| crystal | symmetry | system | method | remark | result |
|---|---|---|---|---|---|
| B2 ScIr | No. 221 | - | RPBE + Boltzmann transport with electron-phonon scattering | the same calculation in r2SCAN missed its lab check; may not be converged | phonon-limited resistivity at 295 K 3.39 μΩ cm; electron mean free path at 295 K, as ρλ over the phonon-limited resistivity 76.6 nm |
| cubic Cu<sub>2</sub>HfIn | No. 225 | - | r²SCAN + Boltzmann transport with electron-phonon scattering | this method missed its lab check | phonon-limited resistivity at 295 K 12.8 μΩ cm; electron mean free path at 295 K, as ρλ over the phonon-limited resistivity 9.82 nm |
| δ′-NbN | P63/mmc | - | PBEsol + Boltzmann transport with electron-phonon scattering | the same calculation in r2SCAN missed its lab check | phonon-limited resistivity at 295 K (along a) 15.4 μΩ cm; phonon-limited resistivity at 295 K (along c) 12.4 μΩ cm; phonon-limited resistivity at 295 K (from the conductivity's mean over directions) 14.3 μΩ cm; electron mean free path at 295 K, as ρλ over the phonon-limited resistivity 14.6 nm |
| L12 TaIr<sub>3</sub> | - | - | RPBE + Boltzmann transport | the same calculation in r2SCAN missed its lab check | phonon-limited resistivity at 295 K 8.85 μΩ cm; phonon-limited resistivity at 373 K 11.5 μΩ cm; phonon-limited resistivity at 673 K 21.6 μΩ cm |
| orthorhombic SrSn | No. 63 | unit cell chosen so that c < a < b | PBEsol + Boltzmann transport with electron-phonon scattering | the same calculation in r2SCAN missed its lab check | phonon-limited resistivity at 295 K (along a) 39.4 μΩ cm; phonon-limited resistivity at 295 K (along b) 82.8 μΩ cm; phonon-limited resistivity at 295 K (along c) 28.0 μΩ cm; phonon-limited resistivity at 295 K (from the conductivity's mean over directions) 41.0 μΩ cm; electron mean free path at 295 K, as ρλ over the phonon-limited resistivity 7.63 nm |
| cubic Li<sub>2</sub>IrGa | No. 216 | - | PBEsol + Boltzmann transport with electron-phonon scattering | the same calculation in r2SCAN missed its lab check | phonon-limited resistivity at 295 K 6.57 μΩ cm; electron mean free path at 295 K, as ρλ over the phonon-limited resistivity 15.3 nm |
| CsCl-type LuPd | - | - | PBEsol + Boltzmann transport | the same calculation in r2SCAN missed its lab check; the phonons aren't converged | phonon-limited resistivity at 295 K 7.91 μΩ cm; phonon-limited resistivity at 373 K 10.1 μΩ cm; phonon-limited resistivity at 673 K 18.2 μΩ cm |
| cubic Laves phase Al<sub>2</sub>La | No. 227 | - | r²SCAN + Boltzmann transport | this method missed its lab check; the mean free path is too short for Boltzmann transport to be reliable | phonon-limited resistivity at 295 K 51.3 μΩ cm; phonon-limited resistivity at 373 K 65.9 μΩ cm; phonon-limited resistivity at 673 K 114 μΩ cm |
| beta-MoB | Cmcm | axes c < a < b | PBEsol + Boltzmann transport with electron-phonon scattering | the same calculation in r2SCAN missed its lab check | phonon-limited resistivity at 295 K (along a) 15.1 μΩ cm; phonon-limited resistivity at 295 K (along b) 11.9 μΩ cm; phonon-limited resistivity at 295 K (along c) 10.4 μΩ cm; phonon-limited resistivity at 295 K (from the conductivity's mean over directions) 12.2 μΩ cm; electron mean free path at 295 K, as ρλ over the phonon-limited resistivity 5.85 nm |
| hexagonal SrAu<sub>5</sub> | No. 191 | - | r²SCAN+SOC + Boltzmann transport | the same calculation in r2SCAN missed its lab check | phonon-limited resistivity at 295 K (along a) 29.9 μΩ cm; phonon-limited resistivity at 295 K (along c) 10.8 μΩ cm; phonon-limited resistivity at 295 K (averaged over directions) 18.8 μΩ cm |
| D022 TaPd3 | I4/mmm | - | r²SCAN+SOC + Boltzmann transport | the same calculation in r2SCAN missed its lab check | phonon-limited resistivity at 295 K (along a) 9.25 μΩ cm; phonon-limited resistivity at 295 K (along c) 13.4 μΩ cm; phonon-limited resistivity at 295 K (averaged over directions) 10.3 μΩ cm |
| fcc elemental barium | - | - | RPBE + Boltzmann transport with electron-phonon scattering | the lattice has imaginary phonons at 295 K in one or more functionals | phonon-limited resistivity at 295 K 62.8 μΩ cm; electron mean free path at 295 K, as ρλ over the phonon-limited resistivity 5.62 nm |
| hexagonal NbS (niobium(II) sulfide) | No. 187 | - | PBEsol + Boltzmann transport with electron-phonon scattering | the same calculation in r2SCAN missed its lab check | phonon-limited resistivity at 295 K (along a) 19.9 μΩ cm; phonon-limited resistivity at 295 K (along c) 11.1 μΩ cm; phonon-limited resistivity at 295 K (from the conductivity's mean over directions) 15.8 μΩ cm; electron mean free path at 295 K, as ρλ over the phonon-limited resistivity 4.96 nm |
| CsCl-type LuZn | - | - | RPBE + Boltzmann transport with electron-phonon scattering | the same calculation in r2SCAN missed its lab check | phonon-limited resistivity at 295 K 20.0 μΩ cm; electron mean free path at 295 K, as ρλ over the phonon-limited resistivity 5.44 nm |
| cubic LiGa | No. 227 | - | RPBE + Boltzmann transport with electron-phonon scattering | the same calculation in r2SCAN missed its lab check | phonon-limited resistivity at 295 K 34.7 μΩ cm; electron mean free path at 295 K, as ρλ over the phonon-limited resistivity 9.59 nm |
| B2 LuCd | - | - | PBEsol + Boltzmann transport with electron-phonon scattering | the same calculation in r2SCAN missed its lab check | phonon-limited resistivity at 295 K 18.6 μΩ cm; electron mean free path at 295 K, as ρλ over the phonon-limited resistivity 6.17 nm |
| MoPt2-type WPt<sub>2</sub> | - | a is the shortest and c the longest lattice vector | RPBE + Boltzmann transport with electron-phonon scattering | the same calculation in r2SCAN missed its lab check | phonon-limited resistivity at 295 K (along a) 9.88 μΩ cm; phonon-limited resistivity at 295 K (along b) 21.0 μΩ cm; phonon-limited resistivity at 295 K (along c) 38.8 μΩ cm; phonon-limited resistivity at 295 K (from the conductivity's mean over directions) 17.2 μΩ cm; electron mean free path at 295 K, as ρλ over the phonon-limited resistivity 5.25 nm |
| hexagonal YNi<sub>4</sub>B | No. 191 | - | RPBE + Boltzmann transport | the same calculation in r2SCAN missed its lab check | phonon-limited resistivity at 295 K (along a) 29.5 μΩ cm; phonon-limited resistivity at 295 K (along c) 10.0 μΩ cm; phonon-limited resistivity at 295 K (averaged over directions) 17.9 μΩ cm |
| hexagonal LiPt | No. 187 | - | RPBE + Boltzmann transport | the same calculation in r2SCAN missed its lab check | phonon-limited resistivity at 295 K (along a) 3.57 μΩ cm; phonon-limited resistivity at 295 K (along c) 11.4 μΩ cm; phonon-limited resistivity at 295 K (averaged over directions) 4.63 μΩ cm |
| hexagonal PtPb | - | - | r²SCAN + Boltzmann transport with electron-phonon scattering | this method missed its lab check | phonon-limited resistivity at 295 K (along a) 13.6 μΩ cm; phonon-limited resistivity at 295 K (along c) 28.2 μΩ cm; phonon-limited resistivity at 295 K (from the conductivity's mean over directions) 16.4 μΩ cm; electron mean free path at 295 K, as ρλ over the phonon-limited resistivity 6.12 nm |
| yuanjiangite (AuSn) | - | - | PBEsol + Boltzmann transport with electron-phonon scattering | the same calculation in r2SCAN missed its lab check | phonon-limited resistivity at 295 K (along a) 9.65 μΩ cm; phonon-limited resistivity at 295 K (along c) 13.5 μΩ cm; phonon-limited resistivity at 295 K (from the conductivity's mean over directions) 10.7 μΩ cm; electron mean free path at 295 K, as ρλ over the phonon-limited resistivity 10.2 nm |
| B2 ScZn | Pm-3m | - | RPBE + Boltzmann transport with electron-phonon scattering | the same calculation in r2SCAN missed its lab check | phonon-limited resistivity at 295 K 21.6 μΩ cm; electron mean free path at 295 K, as ρλ over the phonon-limited resistivity 4.98 nm |
| orthorhombic Mo<sub>2</sub>CoB<sub>2</sub> | No. 71 | - | PBEsol + Boltzmann transport | the same calculation in r2SCAN missed its lab check | phonon-limited resistivity at 295 K (along a) 19.0 μΩ cm; phonon-limited resistivity at 295 K (along b) 15.0 μΩ cm; phonon-limited resistivity at 295 K (along c) 24.6 μΩ cm; phonon-limited resistivity at 295 K (averaged over directions) 18.8 μΩ cm |
| half-Heusler MgNiSb | F-43m | - | r²SCAN + Boltzmann transport with electron-phonon scattering | this method missed its lab check | phonon-limited resistivity at 295 K 8.57 μΩ cm; electron mean free path at 295 K, as ρλ over the phonon-limited resistivity 12.2 nm |